Computed values

interstitial O near the Si<sub>2</sub>N<sub>2</sub>O/Si(001) interface, z = 4.4 Å into a-Si<sub>2</sub>N<sub>2</sub>O (z = 0 at interface 1), nearest bonded atoms 2 Si at q = 0 and 3 Si at q = -2 by HISS (remark: one site in one model; one charge is only metastable; includes a wider rearrangement of the stack; the same calculation in HSE06 missed its lab check) => transition level above valence band of Si (0/-1) 2.94 eV